DFT results

formula	symmetry	method	V/N [Å³ per atom]
LiIr2Zn2	R-3m	r2SCAN+rVV10	13.6